wet-etch step in which H3PO4 in water breaks the Ta-O bond of the Ta2O5 cluster model TaO(OH)2-OTaO(OH)2, 6 further explicit waters, etchant at 1 mol/L, a path on which the metal first binds the new group; ωB97M-V/SMD//B3LYP-D4 (remark: this method missed its lab check; in ωB97M-V/SMD it lies below a neighboring minimum, so is no barrier from that side; includes the metal's uptake of water; the metal may hold too few waters; forms with a further bridge, which can be much lower, were left out); ΔG of TS2 vs. separated reactants (H transfer, 25 °C) -117.1 kJ mol⁻¹; Gibbs energy ΔG of transition state 3 (hydrogen transfer step) with respect to infinitely separated reactants at 25 °C -92.4 kJ mol⁻¹
the aqueous cleavage of the B-N bond of B(NH2)(OH)-NHB(NH2)2 (a cluster model of boron nitride) by HF, 3 further explicit waters, etchant at 1 mol/L, associative path; r²SCAN-D4/SMD//B3LYP-D4 (remark: this method missed its lab check; in ωB97M-V/SMD it lies below a neighboring minimum, so is no barrier from that side); ΔG of TS2 vs. separated reactants (H transfer, 25 °C) -4.8 kJ mol⁻¹; Gibbs energy ΔG of transition state 3 (hydrogen transfer step) with respect to infinitely separated reactants at 25 °C -3.8 kJ mol⁻¹
the aqueous cleavage of the Si-N bond of Si(NH2)(OH)2-NHSiH3 (a cluster model of silicon nitride) by HF with HCl, 3 further explicit waters, etchant at 1 mol/L, its parts already together, associative path; PBE0-D3(BJ)/SMD//B3LYP-D4 (remark: this method missed its lab check; in ωB97M-V/SMD it lies below a neighboring minimum, so is no barrier from that side); ΔG of TS2 vs. separated reactants (H transfer, 25 °C) -50.9 kJ mol⁻¹
wet-etch step in which H3PO4 in water breaks the Si-O bond of the SiO2 cluster model SiF3-OSiH3, no further explicit waters, etchant at 1 mol/L, associative path; PBE0-D3(BJ)/SMD//B3LYP-D4 (remark: this method missed its lab check; in ωB97M-V/SMD it lies below a neighboring minimum, so is no barrier from that side); ΔG of TS2 vs. separated reactants (H transfer, 25 °C) 41.6 kJ mol⁻¹
the aqueous cleavage of the Si-Ge bond of Si(GeH3)(OH)2-GeH3 (a cluster model of SiGe) by OH⁻, no further explicit waters, etchant at 1 mol/L, associative path; ωB97M-V/SMD//B3LYP-D4 (remark: this method missed its lab check; in ωB97M-V/SMD it lies below a neighboring minimum, so is no barrier from that side; with so few waters the separated reactants lie too high, so the etchant seems too reactive); G(TS2) − G(separated reactants) for the Si–Ge bond-breaking step at 25 °C -55.7 kJ mol⁻¹
Ti(OH)3-OTi(OH)3 + H2C2O4 Ti-O bond-cleavage step in water, on a cluster model of TiO2, 3 further explicit waters, etchant at 1 mol/L, a path on which the metal first binds the new group; PBE0-D3(BJ)/SMD//B3LYP-D4 (remark: this method missed its lab check; no saddle was found, so a constrained structure stands in for it; includes the metal's uptake of water; the metal may hold too few waters; forms with a further bridge, which can be much lower, were left out); Gibbs energy of the Ti–O bond-forming transition state (TS2) at 25 °C measured from the reactants at infinite separation 5.3 kJ mol⁻¹
HF-mediated cleavage, with HCl, of the Si–O bond in the SiO_xN_y cluster Si(NH2)2(OH)–OSiH3 in aqueous solution, 3 further explicit waters, etchant at 1 mol/L, its parts already together, associative path; r²SCAN-D4/SMD//B3LYP-D4 (remark: this method missed its lab check; in ωB97M-V/SMD it lies below a neighboring minimum, so is no barrier from that side); ΔG of TS2 vs. separated reactants (H transfer, 25 °C) -52.4 kJ mol⁻¹; G(TS5) − G(separated reactants) for H transfer at 25 °C -93.9 kJ mol⁻¹; relative free energy of the H-transfer TS6 with respect to the isolated reactants at 25 °C -85.2 kJ mol⁻¹
aqueous cleavage of the Si-O bond of Si(OH)2-O in the ring Si(OH)2O(Si(OH)2O) (a cluster model of strained SiO2) by HF with H3O⁺, 3 further explicit waters, etchant at 1 mol/L, its parts already together, associative path; PBE0-D3(BJ)/SMD//B3LYP-D4 (remark: this method missed its lab check; no saddle was found, so a constrained structure stands in for it; in ωB97M-V/SMD it lies below a neighboring minimum, so is no barrier from that side); G(TS2) − G(separated reactants) for the Si–O bond-breaking step at 25 °C -11.4 kJ mol⁻¹
oxidation of SiH2(OH)-SiH3 (a cluster analogue of silicon) at its Si-Si linkage by H2O2 plus HCl in aqueous media, 3 further explicit waters, etchant at 1 mol/L, its parts already together, multistep oxidation; ωB97M-V/SMD//B3LYP-D4 (remark: this method missed its lab check; in ωB97M-V/SMD it lies below a neighboring minimum, so is no barrier from that side); ΔG of TS2 vs. separated reactants (H transfer, 25 °C) 37.4 kJ mol⁻¹
Si-C oxidation in Si(OH)F2-CH2SiH3 (SiC or SiCO cluster model) by H2SO5, aqueous, 3 further explicit waters, etchant at 1 mol/L, its parts already together, multistep oxidation; ωB97M-V/C-PCM//B3LYP-D4 (remark: this method missed its lab check; probably too high, as this functional overestimates saddles with a long O-O bond); second-transition-state Gibbs free energy relative to the reactant asymptote, C-O forms, Si-C breaks, O-O breaks and H transfer, 25 °C 131.8 kJ mol⁻¹
acetic-acid-mediated cleavage of the Si-N bond of SiF3-N(SiH3)2 in water (cluster model of silicon nitride), 3 further explicit waters, etchant at 1 mol/L, associative path; ωB97M-V/C-PCM//B3LYP-D4 (remark: this method missed its lab check; in ωB97M-V/SMD it lies below a neighboring minimum, so is no barrier from that side); ΔG of TS2 vs. separated reactants (H transfer, 25 °C) 20.0 kJ mol⁻¹